First-principles data

Formula, Symmetry, System, Functional, Remark, Surface energy [J m⁻²]
CaPtAl4 (110), Cmcm, 8.1 Å thick film, vdW-DF-cx, doubtful: it includes the strain energy of another functional's geometry, 1.47